Task: estimate the HISS + one-dimensional multiphonon theory with HSE06 coupling result for Ti-site Tc (Tc_Ti) in tetragonal strontium titanate (I4/mcm) (N↑ − N↓ equivalent to 0 μB at q = +3 and 1 μB at q = +2) (remark: depends on the cell's size; may include a distortion of the host itself; from an extrapolated curve; other routes probably dominate; such values missed their lab check badly, and real capture can be far faster).
Answer: direct MPE electron capture cross section at room temperature (initial charge +3) 5.1e-23 cm²

Q: What does B2GP-PLYP-D3(BJ)//ωB97X-D3(BJ) give for the gas-phase dissociative ionization e⁻ + Cu(acac)(NMe3) → Cu(NMe3) + acac⁺ (rearranged) + 2 e⁻ (acac: acetylacetonato) (remark: not checked against measurements)?
A: The Eth (thermochemical, 0 K) is 12.59 eV.

Q: What does PBEsol ΔSCF on r2SCAN+rVV10 geometries give for an O atom (bonded to C, and to Ru of the surface; one of 3 alike) of intact adsorbed Co(CO)3(NO) on Ru(0001) surface with a 1/4 ML p(2×2) oxygen adlayer in hcp hollow sites (at a coverage of 0.99/nm²) (remark: not checked against measurements)?
A: The O 1s binding energy shift relative to O bonded to C in gas-phase Co(CO)3(NO) (work function of the adsorbate-free surface added) is -3.65 eV.

Task: estimate the HSE06 hybrid DFT result for a Mg–Ca defect pair (Mg_Al–Ca_Al) in alpha-alumina (charge -1, spin 1/2, about C1 symmetry, nucleus: Al with 6 O at 1.85 to 1.98 Å, 2.8 Å from the atom with the most spin) (remark: the isotropic part lacks core polarization).
Answer: isotropic component of the aluminum-27 hyperfine interaction -11.5 MHz and ²⁷Al anisotropic hyperfine constant b (A∥ = a + 2b) 0.72 MHz

Q: What does r2SCAN meta-GGA give for an In atom (bonded to 6 O; to 5 O without the defect; 3.30 Å from the defect) at an O vacancy holding one H (charge -1; as H on metal; the missing O was bonded to 1 Ga and 3 Zn; nearest metals Ga at 1.8 Å, Zn at 2.0 Å, Zn at 2.0 Å, Zn at 2.6 Å and In at 3.3 Å) in amorphous indium gallium zinc oxide with an atomic ratio of In:Ga:Zn = 1:3:6 (remark: not checked against measurements; a learned potential made the glass; it may ionize in a larger cell; metals trap two of the electrons, and in HSE06 such forms are almost never as stable as charge +1; without the cell's charged background, about 0.2 eV higher per unit of positive charge; with the core hole its sign may differ)?
A: The initial-state In 1s binding energy relative to the average for indium in the defect-free film is -0.67 eV and the change in the atom's initial-state In 1s binding energy on introducing the defect is -0.63 eV.

Q: What does DD-PBE0 on HSE06 geometries give for a H–F defect pair (H_i–F_O) in bixbyite yttrium oxide (charge -1, spin 1/2, about C1 symmetry, nucleus: Y with 6 O at 2.25 to 2.38 Å, 3.75 Å from the atom with the most spin) (remark: hardly checked against measurements for such a metal; the orbital term is left out, and may be large; the isotropic part lacks core polarization)?
A: The isotropic HFCC of ⁸⁹Y is -20.9 MHz and the Y-89 axial HFCC b (A∥ = a_iso + 2b) is -2.73 MHz.

Q: What does HSE06 ΔSCF on r2SCAN+rVV10 geometries give for a surface Hf atom (bonded to 7 O and F; 5.5 Å below the adsorbate-free surface's top heavy atom) beside intact adsorbed InMe3 on HfO2(-111) (monoclinic, fluorinated, F coverage 18.3 nm⁻²) (at a coverage of 0.76/nm²) (remark: its lab check passed, but had no case like this; the surface is metastable, as it has a lower form; partly dissociated, with a bond stretched by over 18%; its calibration, in a metal, may not carry over; at best metastable, as a reacted form is lower; a bond of the surface opens; less sure for a transition metal in a compound)?
A: The Hf 4f7/2 core ionization energy (relative to the vacuum level of the surface with no adsorbate, calibrated using one experimental peak) is 23.95 eV.

Task: estimate the r2SCAN on HSE06 geometries result for O-site C (C_O) in hexagonal lanthanum oxide (P-3m1) (charge 0, spin 1, on the O site with 6 La at a mean 2.73 Å, about C2h symmetry, nucleus: La with 6 O at 2.34 to 2.74 Å and 1 C at 2.80 Å, 2.8 Å from the atom with the most spin, mean of 2 alike) (remark: the isotropic part lacks core polarization).
Answer: isotropic hyperfine constant a_iso of ¹³⁹La 11.6 MHz and anisotropic ¹³⁹La hyperfine coupling constant b (A∥ = a + 2b) 7.79 MHz

Q: What does r2SCAN meta-GGA give for Ca at the Cu(111)/TiN(111) coincidence interface with N-terminated TiN (A = 0.66 nm² per solute, coincidence lattice of 4:3 surface meshes, azimuthal rotation 30°, TiN strained by -2.4% and -2.4%) (remark: not checked against measurements; an idealized interface, with no sites tried inside the TiN; may depend strongly on the coverage; the two sides sheared, so it depends on the coverage)?
A: The E_seg,FS (solute, bulk Cu substitutional site to TiN fracture surface, negative if bound) is -5.84 eV.

Q: What does HSE06 on r2SCAN geometries give for an O atom (bonded to 1 In and 2 Ga; to 2 In and 2 Ga without the defect; 2.54 Å from the defect) at an O vacancy holding two H (charge 0; as two H on metals; the missing O was bonded to 3 In and 1 Ga; nearest metals In at 1.9 Å, In at 2.1 Å, Ga at 2.4 Å, In at 2.5 Å and In at 3.9 Å) in amorphous indium gallium oxide with an atomic In:Ga ratio of 1:1 (remark: such values missed their lab check; a learned potential made the glass)?
A: The ¹⁷O QCC (C_Q) is -4.17 MHz.

Task: estimate the LAK on r2SCAN geometries result for an H atom (neighbours Zn at 1.73 Å (which has 3 O), Zn at 1.77 Å (3 O); nearest O at 2.54 and 2.66 Å) at an O vacancy holding one H (charge -1; as H on metal; the missing O was bonded to 1 In and 2 Zn; nearest metals Zn at 1.7 Å, In at 1.9 Å, Zn at 2.0 Å, Zn at 3.1 Å and Zn at 3.4 Å) in amorphous indium zinc oxide with an atomic In:Zn ratio of 1:1 (remark: such values missed their lab check, which had only other elements; a learned potential made the glass; it may ionize in a larger cell; metals trap two of the electrons, and in HSE06 such forms are almost never as stable as charge +1).
Answer: ²H QCC (C_Q) 0.047 MHz and ηQ 0.39

Task: estimate the binary-encounter-Bethe (BEB) theory on Hartree-Fock orbitals with an ωB97M-V threshold result for gaseous MgCp2(OH2) (name: aquabis(cyclopentadienyl)magnesium) (remark: this method missed its lab check).
Answer: peak value of the total electron ionisation cross-section Q_ion 27.3 Å²

Q: What does r2SCAN-D4//rev-vdW-DF2 give for the sublimation 1/4 Zn4(C5H9O)4(Et)4(s) → ZnC7H14O(g) (C5H9O has SMILES [O-]CC1CCC1) (molecular solid crystallizing in I41/a, primitive cell containing 2 formula units) (remark: the same calculation in rev-vdW-DF2 missed its lab check on differences between like compounds)?
A: The sublimation energy excluding zero-point and thermal contributions is 169.6 kJ mol⁻¹ and the latent heat of sublimation at 298 K is 165.0 kJ mol⁻¹.

Task: estimate the HSE06 ΔSCF on r2SCAN+rVV10 geometries result for a Si atom (in H5O3Si2; bonded to H, O and Si, and to O of the surface) of the adsorbed product of the step O-SiH2(SiH3)* + O3 → O-SiH(SiH3)(OOOH)* (earlier: Si3H8 binds at O-H and loses SiH3 as SiH4) on α-cristobalite SiO2(101) with 4.9 Q³ silanols/nm² (at a coverage of 0.61/nm²) (remark: not checked against measurements; the product may have lower forms).
Answer: core-level Si 2p3/2 binding-energy shift (relative to Si bonded to 2 H and 2 Si in gaseous Si3H8) 1.19 eV

Q: What does r2SCAN meta-GGA give for vacancy-assisted Pd migration in hexagonal niobium nitride (NbN) (P-6m2) (substitutional on the N site, paired with a N vacancy, chemical potentials limited by the elemental phases or spontaneous vacancy formation, competing compounds neglected) (remark: this method missed its lab check; an upper bound; diffusion in real samples may be far faster)?
A: The activation energy for diffusion including vacancy formation in the niobium-rich limit is 4.68 eV and the activation energy for diffusion including vacancy formation in the nitrogen-rich limit is 7.34 eV.

Q: What does r2SCAN+rVV10 on rescaled r2SCAN geometries give for one C atom captured by the N monovacancy in hexagonal Ta5N6 (P6_3/mcm) (C neighbouring 5 Ta and 1 N, vacancy creation included, C from CH4 precursor giving off H2, N removed to its elemental phase) (remark: not checked against measurements; the real crystal is probably full of vacancies, unlike this ideal one)?
A: The E_sol (no ZPE) is 2.39 eV and the E_sol incl. r2SCAN ZPE is 1.84 eV.